Na3KF4 [Cmmm] was studied in DFT-HSE06, where its calculated least direct gap equals 8.22 eV and its calculated band gap with spin-orbit coupling equals 8.21 eV.